First-principles data

formula & symmetry & system & theory & remark & result \\
\hline
beta-trisilicon tetranitride & - & gold on the silicon site, ground-state configuration in each charge state & HSE06 & not checked against measurements & defect relaxation volume in charge state -3 at EF = E_VBM 14.1 Å3; relaxation volume of the defect with charge -3, electron chemical potential at the CBM 7.4 Å3; slope of defect formation energy vs. (001) biaxial tensile strain, charge state -3, Fermi level at VBM -328 meV/%; rate of change of the formation energy with uniaxial-stress tensile strain along [100], q = -3, Fermi energy at the valence band edge, lowest value over orientations -169 meV/%; max. dE_f/dε over orientations (uniaxial stress ∥ [100], tensile ε > 0, q = -3, EF = E_VBM) 15 meV/% \\
zircon-type hafnium(IV) silicate & - & hafnium–oxygen divacancy (v_Hf–v_O), ground-state configuration in each charge state & DD-r²SCAN & not checked against measurements & defect relaxation volume in charge state -3 at EF = E_VBM 8.1 Å3; relaxation volume of the defect with charge -3, electron chemical potential at the CBM -3.5 Å3 \\
zinc-blende SiGe & F-43m & interstitial Mn, an ordered alloy, in its lowest form at each charge & DD-r²SCAN & the spin is unsure; not checked against measurements & defect relaxation volume for q = 0 5.4 Å3; rate of change of formation energy with (001) in-plane biaxial tensile strain at charge 0 -38 meV/%; strain derivative of the defect formation energy for uniaxial stress along [110] (tensile strain positive), charge state 0, minimum over defect orientations -27 meV/%; strain sensitivity of the defect formation energy under [110] uniaxial tensile stress, signed maximum over orientations (q = 0) -10 meV/% \\
4H-carborundum & - & fluorine–vacancy complex (F_C–v_Si), ground-state configuration in each charge state & r2SCAN & not checked against measurements & defect relaxation volume in charge state +1 at EF = E_VBM 3.2 Å3; relaxation volume of the defect with charge +1, electron chemical potential at the CBM 3.5 Å3; slope of defect formation energy vs. (001) biaxial tensile strain, charge state +1, Fermi level at VBM -97 meV/%; rate of change of the formation energy with uniaxial-stress tensile strain along [100], q = +1, Fermi energy at the valence band edge, lowest value over orientations -56 meV/%; max. dE_f/dε over orientations (uniaxial stress ∥ [100], tensile ε > 0, q = +1, EF = E_VBM) -5 meV/% \\